Compound  Symmetry  System  Theory  Remark  Result
eitelite Na2MgC2O6  -  Ga replacing C, 1 in 8  optB88-vdW  -  computed maximum bandgap in the neighbourhood of the Fermi energy 4.465 eV; computed HOMO-LUMO gap 0.000 eV
Cd2Si2PAs3  C2  Ag substituting for Cd, 1 in 8  HSE06  -  computed maximum bandgap in the neighbourhood of the Fermi energy 1.563 eV; computed HOMO-LUMO gap 0.000 eV
orthorhombic Nb8FeCo7Si8  Fmm2, orthorhombic  close pair  HSE06  -  computed maximum bandgap in the neighbourhood of the Fermi energy 1.244 eV; computed HOMO-LUMO gap 0.000 eV
monoclinic Ba6SSe5  C2/m, monoclinic  P replacing Se (site 2 of 3), 1 in 15  DD-r2SCANH  doubtful  computed maximum bandgap in the neighbourhood of the Fermi energy 2.021 eV
Ti2SnO6  P-31m  Zr substituting for Ti, 1 in 6  GW (G₀W₀@HSE06)  -  computed maximum bandgap in the neighbourhood of the Fermi energy 3.877 eV; computed HOMO-LUMO gap 3.877 eV
tetragonal Al2CS  P-4m2, tetragonal  Ge replacing C, 1 in 8  PBEsol  -  computed maximum bandgap in the neighbourhood of the Fermi energy 0.209 eV; computed HOMO-LUMO gap 0.037 eV
orthorhombic CaMg3O4  Pmmm, orthorhombic  neutral vacant O site (site 2 of 3), 32-atom cell  PBEsol  -  computed maximum bandgap in the neighbourhood of the Fermi energy 2.573 eV; computed HOMO-LUMO gap 2.573 eV
triclinic Al3PAsSb  P1, triclinic  -  HSE06  -  computed maximum bandgap in the neighbourhood of the Fermi energy 1.306 eV; computed HOMO-LUMO gap 1.306 eV